Simulation summary

Compound  Symmetry  Case  Method  Remark  Shortest Pt–N bond length, q = -1 [Å]  off-center displacement of Pt (charge state -1) [Å]
ordered In0.125Al0.875N  Cm  platinum-on-aluminum substitution (PtAl), an ordered alloy, on the 2a site with 4 N neighbours at a mean 1.91 Å  DFT-r2SCAN  this charge state isn't settled  2.14  0.16